First-principles data

| crystal | symmetry | case | theory | birefringence value (Δn) at λ = 1064 nm | shortest phase-matching SHG output wavelength [nm] |
|---|---|---|---|---|---|
| NaBe$_2$(BO$_3$)F$_2$ | R32, rhombohedral | wavelength: 1064 | crystal optics for second-harmonic generation (r2SCAN's bands, shifted to HSE06's gap) | 0.074 | 168 |